First-principles data

Calculations on non-polar orthorhombic (Pbcn) Hf0.5Zr0.5O2 with N on 1.56% of the anion sites and F on 1.56% of the anion sites (zero external stress, random alloy modelled by one Hf16Zr16O62NF SQS) with r2SCAN+rVV10 yield an effective coordination number of N of 3.0, a mean bond length of N of 2.046 Å, an effective coordination number of F of 2.9 and a mean bond length of F of 2.255 Å.
With r2SCAN+rVV10, we obtain for cubic rocksalt (B1) GaN with calcium and niobium substituting 33.3% and 16.7% of the cations, respectively (zero external stress, random alloy modelled by one Ga24Ca16Nb8N48 SQS) an effective coordination number of N of 3.8 and a mean bond length of N of 2.093 Å.